Calculated properties

Compound & Space group & Functional & ⟨d⟩ from the Ca site to its 20 NNs [Å] \\
\hline
CaScGa$_{8}$ intermetallic & C2/m & PBEsol & 3.494 \\